Simulation summary

Compound; Symmetry; Case; Functional; Result
C2HfMo3N2; R-3m; -; DFT (PBEsol); calculated band gap 0.00 eV
LiAgPb2S3; Cm; -; WC; hole mass (harmonic mean over directions) 0.574 m_e
FeCoPd4Ni5; Cm; -1.5% biaxial strain in the (001) plane; DFT (r2SCAN); "density of states within about 0.4 eV of the Fermi level 0.831 states/eV per atom; spin polarisation near the Fermi level -66.18 %; largest spin moment on one atom 3.253 μB; energy relative to the unstrained cell 4.853 meV/atom; mean in-plane stress, positive in tension -4.253 GPa"
C2Pb2TiZr3; P3m1; -; hybrid DFT (HSE06); formation energy -0.78 eV/atom
barium strontium oxide BaSrO4; C2/m; 12 GPa; rSCAN; hole mass (harmonic mean over directions) 2.456 m_e
C5Ge2Si5Sn2; R3m; -; MACE-MPA-0 (machine-learned potential); lowest optical phonon at the zone centre (negative if imaginary) 41.12 cm⁻¹
KRuO3; R-3; +3% biaxial strain in the (0001) plane; DFT (r2SCAN); strain normal to the (0001) plane -1.639 %
MoSSe3W; Pm; -; GW (G0W0 from PBE); calculated smallest direct gap 1.577 eV